{"compound": "AlAs", "system": "uniaxially strained by +4.5% along [001]", "method": "PBE+D3(BJ)", "strain-induced change in total energy [meV/atom]": 10.83, "longitudinal stress in uniaxial tension (+) or compression (−) [GPa]": 3.574}
{"compound": "A-type La₂O₃", "method": "DFT (r2SCAN)", "K0 [GPa]": 122, "observed": "bulk modulus 113 GPa (A-type hexagonal)"}
{"compound": "TiSn₂S₅Se", "space_group": "P3m1", "method": "DFT (LDA)", "ΔEf [eV/atom]": -0.79}
{"compound": "Mg₄NSbBr₂", "space_group": "I4̄m2", "method": "DFT-PBEsol", "volume [Å³/atom]": 20.8}